DFT results

## CoGaGe (space group P4/nmm), (001) surface, 10.9 Å film
r²SCAN results
remark: doubtful
spin polarization ratio near the Fermi energy: 35.12 %